DFT results

With HSE06, we obtain for Rb2RuCl5Br [I4mm, tetragonal] a largest spin moment on one atom of 1.568 μB.

With LDA, we obtain for BiInMn2O6 [R3, rhombohedral] a largest spin moment on one atom of 4.293 μB.

With PBEsol, we obtain for Fe7Co2(10-10) surface [P-3m1, trigonal] (13.7-Å-thick slab) a largest spin moment on one atom of 2.820 μB.

Calculations on 1T-VS2 with HSE12s yield a largest spin moment on one atom of 1.277 μB.